Computed values

Ca3MgGa in Pm-3m by r2SCAN meta-GGA => electronic density of states at the Fermi level N(E<sub>F</sub>) 0.64 per eV per atom